Computed values

- intermetallic Zr₂PdZn₂ (space group P4/mbm), neutral zinc-on-palladium antisite (Zn(Pd)), 30-atom supercell: r2SCAN mean outward shift of the defect site's first shell of neighbours 0.005 Å, largest shift of a host atom 0.156 Å
- Cd₃S₂Se(010) (space group Cc), film thickness 10.9 Å: r2SCAN surface energy 0.38 J/m2
- Sr2CdTeO6 (space group C2/m): LDA mean electron effective mass 0.37 m_e
- SnGe₃Si (space group Cm), nitrogen atom occupying a germanium lattice site (N(Ge)) (site 1 of 6), site fraction 1/18: HSE06 computed widest gap near the Fermi level 0.237 eV